Calculated properties

Formula  System  Method  ²⁷Al quadrupolar coupling constant [MHz]  Spin density integrated over the atom's Voronoi cell [electrons]
2H-aluminium nitride  Mg–Ge complex (MgAl–GeAl), charge +1, spin 1/2, about Cs symmetry, nucleus: Al with 4 N at 1.87 to 1.91 Å, 1.91 Å from the atom with the most spin, mean of 2 alike  r2SCAN on HSE06 geometries  5.13  -0.004